First-principles data

Compound	Space group	Method	Remark	Highest phonon wavenumber at q = 0 (without LO–TO splitting) [cm-1]
Sc3Ni4Si4	Immm	r2SCAN meta-GGA	without LO-TO splitting	401